DFT results

rev-vdW-DF2 run on HCOOH* + Br* → HCOO* + HBr* on Mo(110) (5.3 Br/nm² precoverage), supercell area of 1.12 nm² (remark: the layer rearranges into a higher form than its reference, and a lower one may exist) finished: transition-state O–H bond length for the bond being broken = 1.60 Å, H–Br distance in the transition state, forming bond = 1.51 Å, magnitude of the imaginary frequency at the transition state in the rigid-slab approximation = 28 1/cm, total net Bader charge of the adsorbed species in the TS geometry = -1.48 e, ΔZPE‡ (forward) = -0.15 eV